DFT results

1. Ni3CaSe4 in R-3m, No. 166: r²SCAN ρ 5.55 g/cm3, formation energy with respect to competing phases 199 meV atom⁻¹, E_coh 3.91 eV/atom, DOS at the Fermi level 0.50 per eV per atom
2. Mg4B3H4O6F in P2, No. 3: diffusion Monte Carlo on cohesion (with LDA's fixed nodes, against r²SCAN+rVV10) diffusion Monte Carlo correction to the cohesive energy -0.04 eV/atom